Computed values

diamond cubic silicon, zirconium in an interstitial position, charge +2, spin 1, about C3v symmetry, nucleus: Zr with 10 Si at 2.52 to 2.85 Å, part of the defect and with the most spin
functional: PBEsol on HSE06 geometries
remark: hardly checked against measurements for such a metal; the orbital term is left out, and may be large; the isotropic part lacks core polarization
Zr-91 spin-dipolar hyperfine constant A$_{dip}$ (A∥ = A$_{iso}$ + 2A_dip): 1.85 MHz

the reaction Co(CH3CH(CH2)NC(CH3)NCH(CH3)CH3)(iPr-amd)* → Co(iPr-amd)* + CH3CH(CH2)NC(CH3)NCH(CH3)CH3* on Co/Si-terminated CoSi(100), iPr-amd: N,N'-diisopropylacetamidinate
functional: harmonic transition-state theory on optB88-vdW//rev-vdW-DF2
remark: the same calculation in rev-vdW-DF2 missed its lab check on barriers; the barrier may be far too high, as the path may not begin at the reactant's lowest pose; an earlier saddle may be higher; no saddle was found on the path
log10 of the forward rate coefficient in s⁻¹ at 200 °C: 5.6
log10 of the forward rate coefficient in s⁻¹ at 300 °C: 7.1
log10 of the forward rate coefficient in s⁻¹ at 400 °C: 8.2
log10(k$_{rev}$/s⁻¹) at 300 °C, per site at unit coverages: 0.5

tantalum pentafluoride (TaF$_{5}$) (space group C2/m)
functional: optB88-vdW//rev-vdW-DF2
remark: not checked against measurements; has imaginary modes
formation free energy at 200 °C including harmonic vibrational contributions, with solid Ta and F$_{2}$ gas at 1 bar as reference states: -3.052 eV/atom
formation free energy at 300 °C including harmonic vibrational contributions, with solid Ta and F$_{2}$ gas at 1 bar as reference states: -2.989 eV/atom
formation free energy at 400 °C including harmonic vibrational contributions, with solid Ta and F$_{2}$ gas at 1 bar as reference states: -2.927 eV/atom

SiH$_{3}$I* decomposition to SiH$_{2}$I* + H* on the Si termination of C49-TiSi$_{2}$(021) in the a < c < b cell setting
functional: optB88-vdW//rev-vdW-DF2
remark: the same calculation in rev-vdW-DF2 missed its lab check; it probably has a faster way to split; further bonds break past the saddle
E$_{a}$ from the adsorbed reactant: 0.03 eV
transition-state level on the energy profile, with the gas-phase reactant as zero: -0.35 eV

methylated amorphous SiO2 (a model of SiOCH), with 2.8 Si-CH3 and 1.4 OH per nm², C6H6 adsorbed, 1.45 nm² cell
functional: r2SCAN+rVV10
remark: one patch of a glass that a learned potential made; the slab may have a lower form
change in the cell's dipole moment on adsorption (positive if its positive end points outward): 0.08 e Å
ZPVE contribution to the adsorption energy: 0.02 eV
adsorption entropy from harmonic vibrational frequencies at 250 °C and 1 bar: -131 J/(mol K)

amorphous oxide with a metal composition of In:Ga:Zn = 4:1:1, Zn atom (bonded to 4 O; 2.82 Å from the defect) at an O vacancy (charge +2; the missing O was bonded to 3 In and 1 Ga; nearest metals Ga at 2.1 Å, In at 2.5 Å, In at 2.5 Å, In at 2.6 Å and Zn at 2.8 Å)
functional: LAK on r2SCAN geometries
remark: such values missed their lab check; a learned potential made the glass
C_Q(⁶⁷Zn): 29.3 MHz

the reaction Al(CH3)2* + CuI* → Al(CH3)2I* + Cu* on Cu(111)
functional: optB88-vdW//rev-vdW-DF2
remark: this method puts whole depositions too far uphill
ΔE$_{rxn}$ (species adsorbed separately): -0.08 eV

amorphous In-Ga-Zn oxide (In:Ga:Zn = 1:3:6), O atom (neighbours Ga at 1.81 Å (which has 3 O), Ga at 2.07 Å (5 O), In at 2.16 Å (5 O), Zn at 2.34 Å (5 O); 3.1 Å from the defect) at an O vacancy (charge +1; the missing O was bonded to 2 Ga and 1 Zn; nearest metals Ga at 1.6 Å, Ga at 1.8 Å, Zn at 2.5 Å, Ga at 3.4 Å and Zn at 3.5 Å)
functional: LAK on r2SCAN geometries
remark: not checked against measurements; a learned potential made the glass; this form is never the stable one in HSE06
one-third of the trace of the ¹⁷O hyperfine tensor: -19.7 MHz
¹⁷O hyperfine principal value (smallest in magnitude): -6.4 MHz
oxygen-17 principal hyperfine parameter A of intermediate magnitude: -7.0 MHz
principal ¹⁷O hyperfine coupling constant of largest magnitude: -45.5 MHz